{"formula": "tetragonal P42/nmc phase of HfO2 with 1.56% of the O sublattice left vacant without charge compensation", "case": "clamped to the polar phase's (001) plane at 0% biaxial strain, in its own lowest orientation, Hf32O63 cell", "xc": "r2SCAN+rVV10", "remark": "this method missed its lab check", "total energy relative to the ferroelectric orthorhombic (Pca2_1) film [meV per formula unit]": 82.5}
{"formula": "hydroxylated monoclinic ZrO2(-111), with 4.5 bridging OH per nm²", "case": "N atom (bonded to 2 C and Hf; one of 2 alike) of intact adsorbed Hf(NMe2)4, coverage 0.75 per nm²", "xc": "r2SCAN on r2SCAN+rVV10 geometries", "remark": "a bond of the surface opens", "N Bader charge (ground state) [e]": -1.28, "Bader charge on N in the core-hole state, including the charge of the hole [e]": -1.20, "screening electrons gained by the adsorbate with the core hole (Bader count, which overstates charge transfer)": 0.20, "range of initial-state N 1s core-level shifts among like atoms (max − min) [eV]": 0.29}
{"formula": "the reaction Ir(hfac)(CO)2(g) + 5 HCOOH(g) → Ir(s) + 2 CO2(g) + 10 CO(g) + 5/2 H2(g) + 6 HF(g)", "case": "hfac: hexafluoroacetylacetonate", "xc": "rev-vdW-DF2", "remark": "this method missed its lab check, putting depositions too far uphill", "E_elec(products) − E_elec(reactants) [eV]": 7.48, "ΔG_rxn (200 °C, each gas at 1 bar) [eV]": -4.00, "ΔG_rxn (300 °C, each gas at 1 bar) [eV]": -6.11, "ΔG_rxn (400 °C, each gas at 1 bar) [eV]": -8.21}
{"formula": "AlN", "sg": "P6_3mc, no. 186", "case": "ordered alloy with Te on 1 of 8 N sites, wurtzite structure, neutral Al8N7Te cell of symmetry P3m1", "xc": "r2SCAN meta-GGA", "average lattice parameter a referred to the host unit cell [angstrom]": 3.251, "average lattice parameter c referred to the host unit cell [angstrom]": 5.264, "Te magnetic moment [Bohr magnetons]": 0.00}
{"formula": "transition state of the gas-phase abstraction Cu(P(CH3)3)(acac) + CH3 → Cu(CH3C(O)CHC(CH2)O)(P(CH3)3) + CH4", "case": "doublet path; acac: acetylacetonate", "xc": "ωB97X-D3(BJ)", "imag. freq. (abs. value) [cm-1]": 1672, "Hirshfeld fragment charge (first reactant) [e]": -0.01, "excess of spin-up over spin-down electrons on the first reactant's atoms": 0.46}
{"formula": "Ti diffusion along the Σ11 symmetric tilt grain boundary of fcc Rh with boundary plane (113) and tilt axis [1-10]", "xc": "r2SCAN meta-GGA", "remark": "this method missed its lab check", "energy of Ti in the substitutional position above its ground-state configuration there [eV]": 0.00, "energy of the Ti–vacancy complex on Rh sites above the most stable Ti configuration there [eV]": 1.44}
{"formula": "Ga-Zn-O in the amorphous phase (Ga:Zn at. ratio 2:1)", "case": "O atom (neighbours Ga at 1.81 Å (which has 4 O), Ga at 1.92 Å (4 O), Zn at 2.05 Å (3 O); 2.45 Å from the defect) at interstitial H (charge -1; as H on metal; nearest metals Zn at 1.6 Å, Ga at 1.9 Å, Ga at 2.9 Å, Ga at 2.9 Å and Ga at 3.0 Å)", "xc": "LAK on r2SCAN geometries", "remark": "such values missed their lab check; a learned potential made the glass; usually not the lowest form at this charge", "¹⁷O quadrupole coupling C_Q (eQV_zz/h) [MHz]": -3.82, "quadrupolar asymmetry parameter ηQ": 0.84}
{"formula": "HfSiO4", "sg": "I4_1/amd, no. 141", "case": "Ge substituting for Hf (Ge_Hf), charge +1, spin 1/2, about C1 symmetry, nucleus: O with 1 Si at 1.68 Å, 1 Ge at 1.93 Å and 1 Hf at 2.37 Å, 2.62 Å from the atom with the most spin", "xc": "r2SCAN on HSE06 geometries", "spin-up minus spin-down electron count in the atom's Voronoi cell [electrons]": 0.020}
{"formula": "GaN(0001) with 0.75 ML OH and 0.25 ML H2O together capping every top Ga atom", "case": "Si atom (in C3H9Si; bonded to 3 C, and to O of the surface) of reacted SiMe3Cl (split into C3H10OSi (with OH from the slab, with no bond to the surface) and Cl (on Ga)), coverage 0.95 per nm²", "xc": "r2SCAN ΔSCF on r2SCAN+rVV10 geometries", "remark": "not checked against measurements; the slab has an unscreened polarization field; the surface is metastable, as it has a lower form; other products may be lower", "ΔBE(Si 2p3/2) vs. Si bonded to 3 C and 1 Cl in Me3SiCl(g) [eV]": -1.12, "initial-state part of the Si 2p3/2 shift relative to Si bonded to 3 C and Cl in gaseous SiMe3Cl [eV]": -0.33, "final-state contribution to the Si 2p3/2 core-level shift vs. Si bonded to 3 C and Cl in gas-phase SiMe3Cl [eV]": -0.79}
{"formula": "the first intermediate in the aqueous cleavage of the Ge-O bond of GeF3-OSi(OH)3 (a cluster model of a silicate of Ge) by HCl", "case": "3 further explicit waters, etchant at 1 mol/L, its parts already together, associative path; at this point: adduct", "xc": "ωB97M-V/SMD//B3LYP-D4", "Ge-O WBO (bond to leaving group)": 0.70, "IAO atomic charge at the Ge centre [e]": 1.71, "charge of the departing O atom in the intrinsic atomic orbital basis [e]": -0.98, "Ge–Cl Wiberg index for the newly created bond": 0.85}
{"formula": "fluorinated (-111) facet of m-HfO2 carrying 18.3 F per square nanometre", "case": "reaction Hf* + 4 F* + Hdmae(g) → Hf vacancy + HfF3(dmae)(g) + HF(g) (dmae = 2-dimethylaminoethoxide) at a top Hf atom (originally bonded to 6 F; already out on the surface, 6.3 Å from its lattice site), in a rebuilt form of the surface, 1.31 nm² cell", "xc": "ωB97M-V//r2SCAN+rVV10", "remark": "r2SCAN+rVV10 missed its lab check on which materials etch; the surface has many rebuilt forms, and lower ones may exist; the surface is metastable, as it has a lower form", "net reaction energy per atom removed [eV]": 2.20}
{"formula": "Ge(100)-(2×1) with H-Ge-Ge-H surface dimers", "case": "reaction Ge-H* + ZrCl4 → Ge-ZrCl3* + HCl (ligand exchange on a hydrogen-ended surface), 1.28 nm² cell", "xc": "HSE06-D3(BJ)//r2SCAN+rVV10", "remark": "not checked against measurements", "activation barrier relative to the adsorbed state [eV]": 1.40, "ETS − E(separated reactants) [eV]": 0.58, "reverse activation energy from the adsorbed products [eV]": 0.21, "effective energy barrier including the desorption step (largest climb from any state to any later state) [eV]": 1.62}
{"formula": "fluorinated (-111) facet of m-HfO2 carrying 18.3 F per nm²", "case": "one impact of a neutral 25 eV Ar atom, incident at 55° from the normal, on a line that passes 1.85 Å from F 1.2 Å above the top and 0.91 Å from F 0.9 Å above the top, slab at 0 K", "xc": "PBEsol on r2SCAN geometries", "remark": "not checked against measurements; one trajectory, not a mean", "post-impact energy of the relaxed slab and all species leaving it, kinetic energy excluded, with respect to the original slab and the isolated projectile [eV]": 0.57}
{"formula": "reaction AlH* → Al* + H* on Al/Cu-terminated θ-CuAl2(101)", "xc": "optB88-vdW//rev-vdW-DF2", "remark": "the same calculation in rev-vdW-DF2 missed its lab check", "activation energy (Ea) relative to the adsorbed reactant state [eV]": 0.29}
{"formula": "Ni(TMEDA)Cl2* + B* → Ni(TMEDA)Cl* + BCl* on Ni(111)", "case": "tmeda: tetramethylethylenediamine", "xc": "harmonic transition-state theory on r2SCAN+rVV10//rev-vdW-DF2", "remark": "the same calculation in rev-vdW-DF2 missed its lab check on barriers; the path may rise further; only an estimate, as no saddle converged", "log10 of the forward rate coefficient in s⁻¹ per surface site at 200 °C, for unit coverages of the reactants": 11.3, "log10 of the forward rate coefficient in s⁻¹ per surface site at 300 °C, for unit coverages of the reactants": 11.4, "log10 of the forward rate coefficient in s⁻¹ per surface site at 400 °C, for unit coverages of the reactants": 11.5, "common logarithm of the rate constant of the back reaction in s⁻¹ per site, at 300 °C and unit coverages": 0.0}
{"formula": "the gas-phase protolysis Sn(CH3)2(NH2)2 + NH3 → Sn(CH3)(NH2)3 + CH4", "xc": "PW6B95-D3(BJ)//ωB97X-D3(BJ)", "remark": "the same calculation in ωB97M-V missed its lab check on activation energies", "enthalpy of the singlet transition state relative to the separated reactants at 298 K [kJ/mol]": 155.8}